According to PBEsol, rhombohedral vanadium(III) oxide (ε_biax = -1% in the (11-20) plane) has a strain normal to the (11-20) plane of 1.036 %.

At the r2SCAN level, w-boron nitride in P63mc (ε_biax = -1% in the (11-20) plane) shows a strain normal to the (11-20) plane of 0.208 %.

According to r2SCAN, rhombohedral Hg3ZnSe4 in R3m (ε_biax = +1% in the (11-20) plane) has a strain normal to the (11-20) plane of -1.018 %.

At the r2SCAN level, NiAs-type PtSn in P63/mmc (-0.8% biaxial strain in the (11-20) plane) shows a strain normal to the (11-20) plane of 0.957 %.